Crystal	Space group	System	Functional	Result
PdNi2Ge4	R-3m	+4.5% biaxial strain in the (0001) plane	DFT (PBEsol)	density of states within about 0.2 eV of the Fermi energy 0.374 states/eV per atom; strain energy per atom 45.11 meV atom⁻¹; average in-plane stress (tensile positive) 9.804 GPa
ScNbRh₄	F4̄3m	-	optPBE-vdW	density of states within about 0.2 eV of the Fermi energy 1.311 states/eV per atom; G_Hill 84.96 GPa; polycrystalline Young's modulus (Hill) 223.2 GPa; single-crystal elastic constant C11 280.7 GPa; single-crystal elastic constant C12 158.9 GPa; single-crystal elastic constant C44 106.2 GPa
V4AuGa	Cmmm	-	r2SCAN meta-GGA	density of states within about 0.2 eV of the Fermi energy 1.096 states/eV per atom; Drude plasma energy ħω_p averaged over directions 3.474 eV; mean ρ0 × λ over crystal directions 10.83 10⁻¹⁶ Ω m²
InAl3P3Bi	P3m1	at 4.5 GPa	N12	density of states within about 0.2 eV of the Fermi energy 0.126 states/eV per atom
Zr₃PdZn₂	P4/mmm	-	WC	density of states within about 0.2 eV of the Fermi energy 0.799 states/eV per atom
Ti₂PdNi₃Al₂	P4̄m2	-	DFT-LDA	density of states within about 0.2 eV of the Fermi energy 0.832 states/eV per atom
NiGe₂	Pnnm	-	WC	density of states within about 0.2 eV of the Fermi energy 0.377 states/eV per atom
Hf₂CrAuC	P4/mmm	under an applied pressure of 4 GPa	r2SCAN+rVV10	density of states within about 0.2 eV of the Fermi energy 0.552 states/eV per atom
LaTiPt2Zn	I-4m2	+2.25% biaxial strain in the (100) plane	r2SCAN meta-GGA	density of states within about 0.2 eV of the Fermi energy 0.924 states/eV per atom; strain energy per atom 3.701 meV atom⁻¹; average in-plane stress (tensile positive) 1.696 GPa
CoMn	Pm-3m	-	HSE06 hybrid DFT	density of states within about 0.2 eV of the Fermi energy 0.868 states/eV per atom; spin polarisation of the electronic states near the Fermi level -68.88 %; largest on-site spin moment 3.992 Bohr magnetons
Mn₄Pt₃Ni	P4/mmm	at the lattice parameters of Mn₄Co₃Ni	r2SCAN meta-GGA	density of states within about 0.2 eV of the Fermi energy 0.507 states/eV per atom; spin polarisation of the electronic states near the Fermi level -50.52 %; largest on-site spin moment 3.870 Bohr magnetons
RuCu₃Al₄	P4/mmm	-	HSE06 hybrid DFT	density of states within about 0.2 eV of the Fermi energy 0.189 states/eV per atom